DFT results

LDA run on monoclinic Ga₇AlP₇As in Cm, Va_P× defect (site 6 of 7), 32-atom supercell, referenced to the pure elements (remark: doubtful: it includes the strain energy of another functional's geometry) finished: energy of formation = 3.4 eV
MS-B86bl run on orthorhombic Cs₂LiPO₄ in Cmc2₁, Hᵢ× defect, 32-atom supercell, referenced to the pure elements (remark: doubtful: it includes the strain energy of another functional's geometry) finished: energy of formation = 3.7 eV
r²SCAN run on CaLa4Te5 in I4/mmm, neutral La-on-Te antisite (next to 4 Ca and 2 La), 50-atom cell, from the pure elements finished: energy of formation = 6.5 eV
revTPSS run on tetragonal Ca₃MgO₄ in P4/mmm, Mg_Ca× defect (site 2 of 2), 32-atom supercell, referenced to the pure elements (remark: doubtful: it includes the strain energy of another functional's geometry) finished: energy of formation = 0.7 eV